r2SCAN+U run on Ba3CuCoVO8 [Cm, no. 8] finished: net magnetic moment μ = 0.21 Bohr magnetons per atom
r2SCAN meta-GGA run on LuCdAl [Imma, no. 74] finished: net magnetic moment μ = 0.00 Bohr magnetons per atom
r2SCAN+rVV10 run on K3ReH6 [Fm-3m, no. 225] finished: net magnetic moment μ = 0.00 Bohr magnetons per atom
r2SCAN+U+rVV10 run on InCrF3 [P3121, no. 152] finished: net magnetic moment μ = 0.80 Bohr magnetons per atom